Y2Rh3Zn (R-3m) was studied in PBEsol, where its electron-phonon resistivity at 300 K equals 30.6 μΩ-cm.

HfFeIrZn (F-43m) was studied in LDA, where its DOS within ~0.2 eV of EF equals 1.079 states/eV per atom, its avg. Fermi velocity vF equals 2.246 10⁵ m/s, its spin polarization near the Fermi level equals -64.77 %, its Hill-averaged shear modulus GH equals 74.78 GPa, its Young's modulus (Voigt–Reuss–Hill average) equals 201.2 GPa and its elastic tensor component C11 equals 278.2 GPa.